First-principles data

* 4H-silicon carbide (P63mc), Ni atom occupying a Si lattice site (Ni_{Si}), 4H phase, 1×10²⁰ defects/cm³ on Si h sites, -1 charge state, spin moment 3 μ_B each, excluding scattering by free carriers, isotropic average: PBEsol (partly with r²SCAN force constants) + T-matrix and Boltzmann transport (remark: the same calculation in r2SCAN missed its lab check on dopants that give free carriers; the defect's scattering is probably a little low; leaves out scattering by the defect's spin or reorientation; from a small supercell, whose images affect the defect strongly) lattice thermal conductivity at 200 K 366 W/(m K), lattice thermal conductivity at 400 K 147 W/(m K), lattice thermal conductivity at 600 K 97.7 W/(m K)